First-principles data

Within r2SCAN meta-GGA, tetragonal Pb₈S₂TeSe₅ (space group I4/mmm, #139) is found to have a directionally averaged hole effective mass (harmonic mean) of 0.149 mₑ and a mixing energy relative to Pb₄STe₃ and Pb₄SSe₃ in the P4/mmm structure of 8.230 meV atom⁻¹. Within DFT (PBEsol), orthorhombic Cu₃VS₂Te₂ (space group Cmm2, #35) is found to have a directionally averaged hole effective mass (harmonic mean) of 0.403 mₑ. tetragonal lead ferrotantalate (Pb₂FeTaO₆) (space group I4/m, #87) was studied in LDA+U+SOC (remark: not the ground state; doubtful), where its directionally averaged hole effective mass (harmonic mean) equals 0.611 mₑ. rhombohedral CoRh₃Te₄Br₄ (space group R3m, #160) was studied in r²SCAN+rVV10 (remark: doubtful), where its directionally averaged hole effective mass (harmonic mean) equals 1.780 mₑ. Within r2SCAN meta-GGA, orthorhombic Mg₄BiSbP₂O₁₂ (space group Amm2, #38) (remark: doubtful) is found to have a directionally averaged hole effective mass (harmonic mean) of 2.885 mₑ. trigonal Cs₂NaMnH₆ (space group P-3m1, #164) was studied in r2SCAN meta-GGA (remark: doubtful), where its directionally averaged hole effective mass (harmonic mean) equals 7.516 mₑ. Bi5SbS2Te7 (space group Cm) was studied in DFT-LDA, where its directionally averaged hole effective mass (harmonic mean) equals 0.303 mₑ. tetragonal AgHgPS₄ (space group I-4, #82) was studied in r2SCAN meta-GGA, where its directionally averaged hole effective mass (harmonic mean) equals 0.663 mₑ. monoclinic MgY₂Te₄ (space group C2/m, #12) was studied in rSCAN, where its directionally averaged hole effective mass (harmonic mean) equals 0.391 mₑ. monoclinic Zr₂GeSiO₈ (space group C2, #5) was studied in DFT (PBEsol) (remark: doubtful), where its directionally averaged hole effective mass (harmonic mean) equals 2.824 mₑ. CaMgSbI (space group R-3m) was studied in rVV10, where its directionally averaged hole effective mass (harmonic mean) equals 0.406 mₑ, its modulus of rigidity (Hill average) equals 13.75 GPa, its aggregate Young's modulus Y (VRH) equals 34.89 GPa, its elastic stiffness c11 equals 55.10 GPa and its elastic stiffness c12 equals 20.18 GPa. Within rVV10, hexagonal YHBrI (space group P6₃mc, #186) is found to have a directionally averaged hole effective mass (harmonic mean) of 0.962 mₑ, a modulus of rigidity (Hill average) of 17.06 GPa, an aggregate Young's modulus Y (VRH) of 43.04 GPa, an elastic stiffness c11 of 88.55 GPa and an elastic stiffness c12 of 23.91 GPa. Within DFT-LDA, ZnScAlSnN4 (space group Pm) is found to have a directionally averaged hole effective mass (harmonic mean) of 0.488 mₑ. Within r2SCAN meta-GGA, monoclinic CsHgBrICl (space group P2₁/m, #11) is found to have a directionally averaged hole effective mass (harmonic mean) of 1.577 mₑ. A sheet of rhombohedral ditin trioxide (Sn₂O₃) (space group R-3, #148) (1 layer) was studied in SOGGA, where its directionally averaged hole effective mass (harmonic mean) equals 1.199 mₑ. Within r²SCAN+D4, a sheet of InSbS (space group C2/m) (4 layers) is found to have a directionally averaged hole effective mass (harmonic mean) of 5.863 mₑ. Within r2SCAN meta-GGA, CsPbSe3 (space group P-1) (remark: doubtful) is found to have a directionally averaged hole effective mass (harmonic mean) of 0.961 mₑ. hexagonal CaHgO₂ (space group P6₃/mmc, #194) was studied in DFT-LDA, where its directionally averaged hole effective mass (harmonic mean) equals 1.149 mₑ. tetragonal MgTl₂SiSe₄ (space group I-42m, #121) was studied in AM05, where its directionally averaged hole effective mass (harmonic mean) equals 0.578 mₑ. orthorhombic MgZn₄S₄Se (space group Imm2, #44) was studied in DFT (PBEsol), where its directionally averaged hole effective mass (harmonic mean) equals 0.435 mₑ, its modulus of rigidity (Hill average) equals 28.77 GPa, its aggregate Young's modulus Y (VRH) equals 76.07 GPa, its Poisson's ratio (Voigt–Reuss–Hill average) equals 0.322 and its longitudinal acoustic velocity (polycrystalline average) equals 5.232 km/s. Within SOGGA, BeZnGe2As4 (space group I-4) is found to have a directionally averaged hole effective mass (harmonic mean) of 0.123 mₑ. Within DFT (PBEsol), monoclinic Sr₂Na₄SeS₃ (space group Cm, #8) (remark: doubtful) is found to have a directionally averaged hole effective mass (harmonic mean) of 0.933 mₑ. triclinic Zr₂I₂BrCl (space group P1, #1) was studied in rVV10, where its directionally averaged hole effective mass (harmonic mean) equals 1.032 mₑ, its modulus of rigidity (Hill average) equals 15.03 GPa, its aggregate Young's modulus Y (VRH) equals 37.88 GPa, its ω_max(Γ) of the simulation cell equals 281.9 1/cm, its mixing energy relative to ZrICl and ZrIBr in the Cm structure equals 2.023 meV atom⁻¹ and its Poisson's ratio (Voigt–Reuss–Hill average) equals 0.260. monoclinic Li₃Nb₂VCo₃Al₃ (space group Cc, #9) was studied in HSE06 hybrid DFT (remark: doubtful), where its directionally averaged hole effective mass (harmonic mean) equals 0.757 mₑ. Within vdW-DF2, monoclinic zinc molybdenum oxide (ZnMoO₄) (space group C2/c, #15) is found to have a directionally averaged hole effective mass (harmonic mean) of 1.499 mₑ. trigonal TiP₂O₆F₂ (space group P-3m1, #164) was studied in r2SCAN meta-GGA (remark: doubtful), where its directionally averaged hole effective mass (harmonic mean) equals 1.940 mₑ. tetragonal LiO₂Cl (space group P4₂/ncm, #138) was studied in PBEsol+D3(BJ), where its directionally averaged hole effective mass (harmonic mean) equals 4.912 mₑ. Within r²SCAN-L, HgZn2Te3 (space group Cc) is found to have a directionally averaged hole effective mass (harmonic mean) of 0.155 mₑ. NaSbSeS (space group P2/m) was studied in PBEsol+D3 (remark: doubtful), where its directionally averaged hole effective mass (harmonic mean) equals 0.816 mₑ. Within r2SCAN meta-GGA, monoclinic WMo₂Se₄Te₂ (space group Cm, #8) is found to have a directionally averaged hole effective mass (harmonic mean) of 0.994 mₑ. Within TASK, rhombohedral PbAt₂ (space group R-3m, #166) is found to have a directionally averaged hole effective mass (harmonic mean) of 0.656 mₑ. trigonal Hf₂ZrS₃Se₃ (space group P31m, #157) was studied in r2SCAN meta-GGA, where its directionally averaged hole effective mass (harmonic mean) equals 0.324 mₑ.